First-principles data

Mo substituting for Ti (MoTi) in ZrTi2Te6 (space group P-31m) (1 in 6) was studied in r2SCAN-L, where its density of states within about 0.4 eV of the Fermi energy equals 0.527 states/eV per atom.
A neutral Ni antisite on the Pd site (NiPd) in SrPdNiSb2 (space group P4/nmm) (30-atom cell) was studied in DFT (r2SCAN), where its density of states within about 0.4 eV of the Fermi energy equals 0.534 states/eV per atom.
Within DFT (r2SCAN), As substituting for Te (As_Te) (4-fold site) in Cr4VTe8 (space group P-3m1) (1 in 16) is found to have a density of states within about 0.4 eV of the Fermi energy of 0.417 states/eV per atom, a spin polarization around the Fermi energy of 60.66 %, a net spin magnetisation per cell of 25.68 μ_B and a largest atomic spin magnetic moment of 3.233 μ_B.
Within rev-vdW-DF2, CaNb2Pt2 (space group Fmmm) is found to have a density of states within about 0.4 eV of the Fermi energy of 1.046 states/eV per atom.
Within r2SCAN+D3(BJ)-ATM, a neutral N antisite on the Si site (NSi) in Ti5Si3N (space group P6_3/mcm) (36-atom cell) is found to have a density of states within about 0.4 eV of the Fermi energy of 0.485 states/eV per atom.
Sn substituting for Ga (SnGa) in BaGa (space group I4/mmm) (25% Sn) was studied in hybrid DFT (HSE06) (remark: doubtful: the cells may differ in a second way, such as a distortion that only some of them made, so their differences needn't come from the stated change), where its density of states within about 0.4 eV of the Fermi energy equals 0.502 states/eV per atom.
A neutral interstitial H atom (H_i) in V15Pt (space group Pm-3m) (32-atom cell) was studied in optB88-vdW, where its density of states within about 0.4 eV of the Fermi energy equals 1.270 states/eV per atom.
Within DFT (r2SCAN), a neutral Ge monovacancy (VGe) in CrCo2Ge (space group Fm-3m) (32-atom cell) is found to have a density of states within about 0.4 eV of the Fermi energy of 0.622 states/eV per atom, a spin polarization around the Fermi energy of 72.47 %, a net spin magnetisation per cell of 28.11 μ_B and a largest atomic spin magnetic moment of 2.208 μ_B.
Within v2-sregTM, HfPd9Zn2 (space group P4/mmm) is found to have a density of states within about 0.4 eV of the Fermi energy of 0.793 states/eV per atom.
Within HISS, TaNiGa (space group P31m) is found to have a density of states within about 0.4 eV of the Fermi energy of 0.278 states/eV per atom.
Within hybrid DFT (HSE06), a neutral Sn monovacancy (VSn) in NiSnTe4 (space group P2/m) (24-atom cell) is found to have a density of states within about 0.4 eV of the Fermi energy of 0.418 states/eV per atom.
Within DFT (r2SCAN), a neutral Nb monovacancy (v_Nb) (14-fold site) in Ta4Nb3V (space group P4/mmm) (32-atom cell) is found to have a density of states within about 0.4 eV of the Fermi energy of 1.336 states/eV per atom.
Within HSEsol, Mn substituting for Cu (MnCu) in CoAg2Cu (space group Pmm2) (25% Mn) (remark: doubtful: the cells may be in different spin or electronic states, so their differences needn't come from the stated change) is found to have a density of states within about 0.4 eV of the Fermi energy of 0.272 states/eV per atom, a spin polarization around the Fermi energy of -12.00 % and a net spin magnetisation per cell of 12.46 μ_B.
Within TM, Ru3RhPt (space group P3m1) is found to have a density of states within about 0.4 eV of the Fermi energy of 1.093 states/eV per atom.
Within DFT (r2SCAN), Pt2CoAl3 (space group P4/mmm) is found to have a density of states within about 0.4 eV of the Fermi energy of 0.427 states/eV per atom.
Sr substituting for Ba in BaZn2GeSi (space group I4mm) (1 in 5) was studied in rVV10, where its density of states within about 0.4 eV of the Fermi energy equals 0.209 states/eV per atom.
A neutral Sn monovacancy (VSn) in Ta3Sn (space group P4/mmm) (32-atom cell) was studied in DFT (PBEsol), where its density of states within about 0.4 eV of the Fermi energy equals 0.717 states/eV per atom.
A neutral Sn monovacancy (VSn) (site 1 of 3) in TiSn3S5Se3 (space group P1) (24-atom cell) was studied in r2SCAN+D3(BJ) (remark: doubtful: the average over energy may be far from the value at the Fermi level itself, and can even change the other way), where its density of states within about 0.4 eV of the Fermi energy equals 0.257 states/eV per atom.
Ga substituting for Al (GaAl) (site 9 of 9) in PtAgCuAl9 (space group P4mm) (1 in 36) was studied in DFT (r2SCAN), where its density of states within about 0.4 eV of the Fermi energy equals 0.283 states/eV per atom.
Within DFT (PBEsol), Mn substituting for Al in NiAl2O4 (space group I41/amd) (1 in 8) is found to have a density of states within about 0.4 eV of the Fermi energy of 0.441 states/eV per atom, a spin polarization around the Fermi energy of -99.75 %, a net spin magnetisation per cell of 10 μ_B and a largest atomic spin magnetic moment of 2.287 μ_B.
TaRh3 (space group P63/mmc) was studied in hybrid DFT (HSE06), where its density of states within about 0.4 eV of the Fermi energy equals 0.525 states/eV per atom.
Within DFT (r2SCAN), TiVC (space group I-42d) is found to have a density of states within about 0.4 eV of the Fermi energy of 0.521 states/eV per atom.
Within DFT (PBEsol), a neutral Cu monovacancy (VCu) (next to 2 Cu and 10 Pt) in Pt2Cu (space group P-1) (36-atom cell) is found to have a density of states within about 0.4 eV of the Fermi energy of 0.910 states/eV per atom.
A neutral interstitial H atom (H_i) in Ta4FeCo (space group I422) (24-atom cell) was studied in vdW-DF3-opt2, where its density of states within about 0.4 eV of the Fermi energy equals 0.977 states/eV per atom.